First-principles data

crystal & case & theory & remark & result \\
\hline
dissociation step *Ir(CO)3 → *Ir(CO)2 + *CO on the (100) facet of Ir & - & rev-vdW-DF2 & this method missed its lab check & energy barrier for the surface reaction from the adsorbed initial state 0.15 eV \\
the reaction (CH3)3CNH2* → CH3C(CH2)(CH3)NH2* + H* on Mo(110) precovered with 1.7 PhEt per nm² & 1.75 nm² cell, PhEt: ethylbenzene & optB88-vdW//rev-vdW-DF2 & the same calculation in rev-vdW-DF2 missed its lab check on clean surfaces' barriers; the layer rearranges into a higher form than its reference, and a lower one may exist; the search may have missed a lower arrangement of the layer & energy barrier for the surface reaction from the adsorbed initial state 1.00 eV \\
the reaction Me-amd* → CH3NC(CH2)NCH3* + H* on Al/Cu-terminated θ-CuAl2(101) & Me-amd: N,N'-dimethylacetamidinate & optB88-vdW//rev-vdW-DF2 & the same calculation in rev-vdW-DF2 missed its lab check & energy barrier for the surface reaction from the adsorbed initial state 1.36 eV \\
surface reaction CH2C(CH2)NH* → CH2C(CH2)N* + H* over η2-CuAl(001) (Al/Cu termination, b < c < a setting) & - & rev-vdW-DF2 & this method missed its lab check & energy barrier for the surface reaction from the adsorbed initial state 1.70 eV \\
reaction Ru(tmm)(CO)3* → Ru(CH2C(CH)CH2)(CO)3* + H* on Al-terminated RuAl(100) precovered with 16.1 H per nm² & 1.61 nm² cell, tmm: trimethylenemethane & RPBE//rev-vdW-DF2 & - & energy barrier for the surface reaction from the adsorbed initial state 1.24 eV; change in apparent activation energy relative to the clean surface, both measured from the gas phase -0.30 eV \\
surface reaction SiH4* → SiH3* + H* over Ru(0001) at a Me-amd coverage of 3.1 per nm² & 1.59 nm² cell, Me-amd: N,N'-dimethylacetamidinate & RPBE//rev-vdW-DF2 & an adsorbed state may be short-lived; it may split as it lands & energy barrier for the surface reaction from the adsorbed initial state 0.01 eV \\
SiClN(CH3)2(a) → SiN(CH3)2(a) + Cl(a) on CoSi2(110)-Co/Si & - & RPBE//rev-vdW-DF2 & - & energy barrier for the surface reaction from the adsorbed initial state 0.12 eV \\
the reaction CH3C* → CH2C* + H* on Al-terminated Ni2Al3(10-11) & - & rev-vdW-DF2 & this method missed its lab check & energy barrier for the surface reaction from the adsorbed initial state 1.29 eV \\
the reaction CH3CHCH3* → CH3CCH3* + H* on Al-terminated NiAl(100) & - & RPBE//rev-vdW-DF2 & - & energy barrier for the surface reaction from the adsorbed initial state 1.34 eV \\
the reaction H2O* → OH* + H* on Rh(111) precovered with 1.9 acac per nm² & 1.57 nm² cell, acac: acetylacetonate & rev-vdW-DF2 & this method missed its lab check on clean surfaces' barriers & energy barrier for the surface reaction from the adsorbed initial state 1.01 eV; ETS − E(separately adsorbed products) 0.79 eV \\
Mo(NH)(PF3)4* dissociation to Mo(NH)(PF3)3* + PF3* on β-Mo2N(001) (Mo/N termination) & - & RPBE//rev-vdW-DF2 & a bond is so stretched that an adsorbate may be little more than its pieces; further bonds break past the saddle & energy barrier for the surface reaction from the adsorbed initial state 0.19 eV \\
Si2Cl6* → 2 SiCl3* at the Ni/Si-terminated NiSi(111) surface covered beforehand by 6.9 CO per square nanometre & A = 1.16 nm² & RPBE//rev-vdW-DF2 & the surface itself rearranges; only an estimate, as no saddle converged; the reactant is unbound in this method, so this means little & energy barrier for the surface reaction from the adsorbed initial state 4.11 eV \\
surface reaction SiHCl3_ad → SiCl3_ad + H_ad on Si-terminated MoSi2(112) (tetragonal phase) in the presence of 8.1 coadsorbed Cl per nm² & A = 1.24 nm² & r2SCAN+rVV10//rev-vdW-DF2 & the same calculation in rev-vdW-DF2 missed its lab check on clean surfaces' barriers; the surface itself rearranges; the layer has a lower arrangement that the search missed; the layer rearranges into a higher form than its reference, and a lower one may exist; may include a further rebuilding of the surface & energy barrier for the surface reaction from the adsorbed initial state 2.48 eV \\
Hf(NH3)Br2(a) → Hf(NH2)Br2(a) + H(a) on HfN(100)-Hf/N & - & rev-vdW-DF2 & this method missed its lab check; the barrier may be too low, as DFT didn't follow the whole path & energy barrier for the surface reaction from the adsorbed initial state 0.62 eV \\
the reaction Al(CH3CH(CH2)CH3)3* → Al(CH3CH(CH2)CH3)2* + CH3CH(CH2)CH3* on Al/Sc-terminated Al3Sc(111) precovered with 2.0 Me-amd per nm² & 2.03 nm² cell, Me-amd: N,N'-dimethylacetamidinate & r2SCAN+rVV10//rev-vdW-DF2 & the same calculation in rev-vdW-DF2 missed its lab check on clean surfaces' barriers; the layer rearranges into a higher form than its reference, and a lower one may exist & energy barrier for the surface reaction from the adsorbed initial state 0.48 eV; transition-state energy relative to the gas-phase reactant -0.18 eV; change in apparent activation energy relative to the clean surface, both measured from the gas phase 1.17 eV \\
the reaction SiH3Cl* → SiH2Cl* + H* on Si-terminated TaSi2(10-12) precovered with 7.9 CH3 per nm² & 1.53 nm² cell & r2SCAN+rVV10//rev-vdW-DF2 & the same calculation in rev-vdW-DF2 missed its lab check on clean surfaces' barriers; the surface itself rearranges; an adsorbed state may be short-lived; it may split as it lands; the layer has a lower arrangement that the search missed & energy barrier for the surface reaction from the adsorbed initial state 0.11 eV \\
AlBrI2* → AlBrI* + I* step on Al-terminated D0₂₃-ZrAl3(110) & - & optB88-vdW//rev-vdW-DF2 & the same calculation in rev-vdW-DF2 missed its lab check; the saddle is mainly another motion than the bond's breaking & energy barrier for the surface reaction from the adsorbed initial state 0.02 eV; transition-state energy relative to the gas-phase reactant -2.50 eV \\
the reaction Ni(CO)4* → Ni(CO)3* + CO* on Ni-terminated δ-Ni2Si(100) (axes b < a < c) precovered with 22.9 Ni per nm² & 1.05 nm² cell & optB88-vdW//rev-vdW-DF2 & the same calculation in rev-vdW-DF2 missed its lab check on clean surfaces' barriers; it may split as it lands & energy barrier for the surface reaction from the adsorbed initial state 0.01 eV \\
the reaction SiH2I2* → SiH2I* + I* on Si-terminated IrSi(011) (axes b < a < c) precovered with 2.5 CH2CHCH2 per nm² & 1.57 nm² cell & RPBE//rev-vdW-DF2 & it may split as it lands; the saddle is mainly another motion than the bond's breaking; the reactant is unbound in this method, so this means little & energy barrier for the surface reaction from the adsorbed initial state 1.75 eV \\
reaction Pt(CH3)3(Cp)* → Pt(CH3)2(Cp)* + CH3* on Si-terminated PtSi(011) (axes b < a < c) precovered with 5.7 Cl per nm² & A = 1.58 nm² & RPBE//rev-vdW-DF2 & the surface itself rearranges; the reactant is unbound in this method, so this means little & energy barrier for the surface reaction from the adsorbed initial state 1.66 eV \\
bond scission of adsorbed SiF2 that gives SiF* and F* on platinum (111) & - & r2SCAN+rVV10//rev-vdW-DF2 & the same calculation in rev-vdW-DF2 missed its lab check & energy barrier for the surface reaction from the adsorbed initial state 1.64 eV; transition-state energy relative to the gas-phase reactant -2.33 eV \\
elementary step SiH2I2* → SiHI2* + H* on the Si-terminated (111) surface of NiSi2 at a preadsorbed Si coverage of 15.6 nm⁻² & A = 1.15 nm² & rev-vdW-DF2 & this method missed its lab check on clean surfaces' barriers; a lower path, on which other bonds change too, may exist; only an estimate, as no saddle converged & energy barrier for the surface reaction from the adsorbed initial state 0.53 eV; transition-state energy relative to the gas-phase reactant 0.04 eV \\
Co(CO)4_ads → Co(CO)3_ads + CO_ads on the Co/Si-terminated (100) face of CoSi (areal density of preadsorbed Si = 13.7 nm⁻²) & A = 1.17 nm² & rev-vdW-DF2 & this method missed its lab check on clean surfaces' barriers; the surface itself rearranges; the saddle has no imaginary mode on a rigid slab & energy barrier for the surface reaction from the adsorbed initial state 0.26 eV \\
the reaction CH3NH2* → CH3NH* + H* on Si-terminated Mo5Si3(110) & - & optB88-vdW//rev-vdW-DF2 & the same calculation in rev-vdW-DF2 missed its lab check & energy barrier for the surface reaction from the adsorbed initial state 0.84 eV; transition-state energy relative to the gas-phase reactant -0.27 eV \\